Compound	Space group	Case	Method	Remark	Result
Zr6IrSb2	P31m	neutral Zr interstitial, 27-atom cell	HSE06 hybrid DFT	-	near-Fermi-level density of states (DOS, window half-width ≈ 0.4 eV) 0.557 states/eV per atom
FeCo3Ga2(1 1 0)	P4/mmm	8.0 Å thick	HSE12s	doubtful	work function 4.36 eV
Al2BAs3	I-4m2	neutral As_{B} defect, 30-atom simulation cell	PBE0	doubtful	calculated largest gap near E_F 1.019 eV
MgTiIrRh	F-43m	Ag_{Rh} defect, 1 out of 8	GGA-PBEsol	-	near-Fermi-level density of states (DOS, window half-width ≈ 0.4 eV) 0.379 states/eV per atom
PtPS	P213	-	r2SCAN meta-GGA	-	near-Fermi-level density of states (DOS, window half-width ≈ 0.4 eV) 0.469 states/eV per atom
BaGdO2	R-3m	-	HSE06 hybrid DFT	-	net magnetization 1.76 μB/atom
RhIn2	P-62m	-	PET-OMAD-S (machine-learned potential)	-	G_H 28.49 GPa; aggregate Young's modulus Y (VRH) 78.57 GPa; second-order elastic constant C11 169.1 GPa; second-order elastic constant C12 105.5 GPa; second-order elastic constant C13 99.96 GPa; second-order elastic constant C33 99.55 GPa
MnCuGa	P-6m2	(11-20) surface, 4.1 Å film	BEEF-vdW	-	work function 4.68 eV
LuInTeSe	Cm	-	HSE06 hybrid DFT	doubtful: the cell and its end members may not have kept one structure	mixing enthalpy with respect to R3m LuInSe2 and R3m LuInTe2 4.191 meV per atom
Ba5TaNb3O15	P3m1	-	r2SCAN meta-GGA	-	mixing enthalpy with respect to P-3m1 Ba5Ta4O15 and P-3m1 Ba5Nb4O15 -4.380 meV per atom
Sc5Ag4In	P4/mmm	(110) surface, 4.8 Å film	HSEsol	-	work function 3.75 eV
Fe3PtNi2	-	(110)-oriented film, thickness: approx. 7 Å, indexing: ordered cell, substitution: Ru for outermost Fe	GGA-PBEsol	-	mean NN distance 2.448 Å; thickness d from the bottommost to the topmost atom 5.715 Å; nearest-neighbour separation between a substitutional atom and the host film 2.460 Å
Bi4Sb2Se4Te5	Cm	-	SevenNet-0+D3(BJ) (machine-learned potential)	-	bulk modulus K 38 GPa
TaNbMoAl9	Cm	neutral Nb-on-Al antisite (next to 8 Al, 2 Mo and 2 Ta), 36-atom cell	r2SCAN+rVV10	-	near-Fermi-level density of states (DOS, window half-width ≈ 0.4 eV) 0.276 states/eV per atom; spin polarisation near the Fermi level 1.04 %; total spin moment per cell 0.574 μ_B; largest on-site spin moment 0.208 μ_B
MgPdF6	R-3	-	HSE06 hybrid DFT	-	calculated direct band gap 4.172 eV
CdGeBr4	C2/m	-	rev-vdW-DF2	-	formation energy -0.94 eV per atom
Si11C3	Cm	neutral V_{Si} defect (site 6 of 11), 42-atom simulation cell	HSE06 hybrid DFT	doubtful: a label or description may not fit the structure that was computed	near-Fermi-level density of states (DOS, window half-width ≈ 0.4 eV) 0.095 states/eV per atom
hafnium trialuminide (HfAl3)	Fmmm	-	r2SCAN meta-GGA	doubtful: two programs disagree under PBEsol	k at 589 nm 2.376
NbPtS4	P-3m1	Br_{S} defect (next to 3 Nb), 1 out of 16	HSE06+D3(BJ)	-	ΔE_sub -0.39 eV
Y2Rh2Zn(0 1 0)	C2/c	10.6 Å thick	MACE-MPA-0 (machine-learned potential)	-	specific surface energy 1.22 J/m2
Hf5Si3	P63/mcm	Ga substituting for Si, 1 in 12	optB86b-vdW	-	near-Fermi-level density of states (DOS, window half-width ≈ 0.4 eV) 0.490 states/eV per atom
ordered Hf0.5Zr0.375Ti0.125(1 1 0)	Pmn21	10.6 Å thick	GGA-PBEsol	-	specific surface energy 2.03 J/m2
LaScNi4	F-43m	Zr_{Sc} defect, 1 out of 4	GGA-PBEsol	-	near-Fermi-level density of states (DOS, window half-width ≈ 0.4 eV) 0.727 states/eV per atom
Sc5Se4S	Immm	-	GGA-PBEsol	-	lowest optical-branch frequency at the BZ center (negative for an imaginary mode) 66.54 cm-1